Compound  Symmetry  System  Method  Remark  Surface energy [J/m2]  experiment
barium zinc oxysulfide (BaZnOS)  Cmcm  (100) surface, thickness t = 7.8 Å  PBEsol  -  0.8  -
beta-trisilicon tetranitride  -  (0001) surface, thickness t = 4.4 Å  LAK  doubtful: it includes the strain energy of another functional's geometry  3.2  Si3N4 (phase not stated): mean surface energy = 1.8 J/m² (clean powder)